According to PBE0-D3(BJ)//ωB97X-D3(BJ), the gas-phase EI fragmentation pathway CHBr3 + e⁻ → CHBr2 + Br⁺ + 2e⁻ has a thermochemical threshold energy at 0 K of 14.23 eV. According to transition-state theory on rev-vdW-DF2//r2SCAN+rVV10, the reaction O-GaMe2* → O-Ga(CH2)* + CH4 (hydrogen transfer between ligands; following O-H* + GaMe3 → O-GaMe2* + CH4; the grafted Ga is bonded to one O and one OH of the surface) on silanol-terminated SiO2(101) in the α-cristobalite structure, αOH = 4.9 OH/nm² (single silanols only) (1.63 nm² supercell) (remark: not checked against measurements; a lower path may exist) has a log10 of the rate constant of crossing the barrier in s⁻¹ (100 °C) of -33.2, a log10 of the rate constant of crossing the barrier in s⁻¹ (200 °C) of -23.4, a log10 of the rate constant of crossing the barrier in s⁻¹ (300 °C) of -17.0 and a log10 of the rate constant of crossing the barrier in s⁻¹ (400 °C) of -12.4. According to ωB97X-D3(BJ), gaseous CuCl(py)⁻ (doublet, anion of: chloro(pyridine)copper) has a Hirshfeld charge on the Cu atom of 0.22 e, a Hirshfeld charge on the Cl atom of -0.55 e, a Hirshfeld charge on the pyridine ligand of -0.67 e, a Hirshfeld spin population on the Cu atom of 0.03, a Hirshfeld spin population on the Cl atom of 0.00 and a Hirshfeld spin population on the pyridine ligand of 0.97. At the r2SCAN meta-GGA level, the Σ25 [11-2] symmetrical tilt boundary on the (534) plane in face-centred cubic copper shows a radius of the largest interstitial hole, to the nearest nucleus of 2.06 Å.